Simulation summary

Crystal & Symmetry & System & experiment & Functional & Remark & Result \\
\hline
Ni12In3Sn & P4/mmm & - & - & hybrid DFT (HSE06) & doubtful & heat of formation -0.14 eV per atom \\
MgZn2InGaO6 & Pm, no. 6 & +1.5% (001) biaxial strain, out-of-plane dimension fixed & - & DFT (PBEsol) & - & electron effective mass 0.18 m_e \\
NaBrF6 & R-3m, no. 166 & - & - & DD-r2SCANH & - & calculated bandgap energy 7.55 eV \\
YAg2Si2 & I4/mmm, no. 139 & - & - & PET-OMAD-S (machine-learned potential) & - & heat of formation -0.48 eV per atom \\
Ge5MoRh4 & P4/mmm, no. 123 & - & - & hybrid DFT (HSE06) & without LO-TO splitting & top zone-centre optical mode 217 cm^-1 \\
WTi2O6 & P-31m & - & - & hybrid DFT (HSE06) & - & calculated bandgap energy 0.00 eV \\
C16H14IN3S2 & P1, no. 1 & 3 GPa & - & B1WC & - & calculated smallest direct gap 3.625 eV \\
Mn3B4 & Immm, no. 71 & (100) plane strained biaxially by -1.6% & unstrained Mn3B4 (orthorhombic, Immm): ordered moment = 0.44 μB (for Mn, 4.2 K, Mn II site) & DFT (PBEsol) & - & DOS near EF (about ±0.2 eV) 0.618 states/eV per atom; spin polarization near the Fermi level 11.80 %; maximum site-projected spin moment 1.530 μ_B; energy relative to the unstrained structure 7.355 meV atom⁻¹; average of the two in-plane principal stresses (tension taken as positive) -8.961 GPa \\